Crystal, Space group, System, Theory, Result, measured
Bi2Mg10Te7, No. 44, "light: 520, lifetime: 1, gap: HSE06, bands: semilocal", AMSET (on r2SCAN's bands), μ_e in the photovoltaic cell 271.8 cm² V⁻¹ s⁻¹; hole mobility μ_p in the solar cell 15.0 cm² V⁻¹ s⁻¹, -
ordered W0.5Mo1.5N3, No. 189, -, r²SCAN, magnetization M 0.00 Bohr magnetons per atom, -
Ni2SnO4, No. 227, -, r2SCAN+U, spin-spiral energy gain over the lowest collinear state 0.4 meV per magnetic atom, -
CaCuO2, No. 123, -, G0W0 from HSE06, minimum spin-conserving direct band gap (HSE06+G0W0) 3.87 eV; spin splitting of the conduction band edge (HSE06+G0W0) 0.00 eV; bandgap from single-shot GW on top of HSE06 3.23 eV; energy separation between spin-up and spin-down valence band maxima from one-shot GW on HSE06 0.00 eV, band gap 1.5 eV
RbLi(NO3)2, No. 19, -, HSE, theoretical band gap E_g 5.53 eV, -
Mg3GaN3, No. 9, -, AFQMC on cohesion (with the RPA's size correction), E_coh (AFQMC) 3.86 eV atom⁻¹; relative correlation contribution to the cohesive energy 46 %, -
CoAlO3, C2/m, no spin, r2SCAN+U, mass per unit volume 4.89 g/cm3, -
SrCu2O3, I41/amd, -, r²SCAN, theoretical band gap E_g 1.02 eV, -
LiCuIn2Te4, No. 7, -, r2SCAN+rVV10, elastic shear modulus 15 GPa; modulus of elasticity in tension 41 GPa, -
Mg3ScN3, R-3, -, r²SCAN, theoretical band gap E_g 2.65 eV, -
(102)-oriented Mn2BeAs2 surface, No. 137, -, r²SCAN, ionization potential (IP) 3.57 eV, -
AuAl5Si4, No. 139, -, r²SCAN, mass per unit volume 4.69 g/cm3; energy relative to the most stable decomposition products 360 meV/atom; cohesive energy per atom 3.79 eV atom⁻¹; N(E_F) 0.35 per eV per atom, -
SiN2O7, No. 7, -, r2SCAN+rVV10, atomic volume 13.0 Å^3/atom, -
Zr3Ti2Fe2Pd4Sn5, No. 137, -, GGA-PBEsol, atomic volume 18.8 Å^3/atom, -
SrMg2RuH8, P-3m1, -, the RPA on a reaction (on r2SCAN's orbitals), RPA H2 release energy 0.91 eV per molecule, -
(100)-oriented Fe3Ge surface, No. 139, -, r2SCAN+rVV10, work function 4.57 eV, -
ordered Cs0.8Rb0.2Au, No. 123, -, r²SCAN, mass per unit volume 6.99 g/cm3; energy relative to the most stable decomposition products 8 meV/atom; cohesive energy per atom 2.40 eV atom⁻¹, -
Gd2Ni2O5, Pbam, -, r2SCAN+U, atomic volume 11.7 Å^3/atom, -
Cd4AlPTe4, No. 113, -, r2SCAN+rVV10, magnetization M 0.00 Bohr magnetons per atom, -
Y2BiO5, No. 14, -, r2SCAN+rVV10, theoretical direct band gap 1.44 eV, -
Co4Al, No. 87, -, the RPA on the volume (on r2SCAN's orbitals), V_RPA 11.42 Å^3/atom, -
(150)-oriented Cr3TeSe2 surface, No. 63, -, r2SCAN+rVV10, surface energy γ 0.68 J/m^2, -
AlF3 (aluminum fluoride), No. 221, -, r2SCAN+rVV10, E_f -3.89 eV atom⁻¹, AlF3 (R-3c): formation enthalpy -1504 kJ/mol (298 K)
Cu18Zn2O15, No. 5, -, r2SCAN+rVV10, E_f -0.73 eV atom⁻¹, -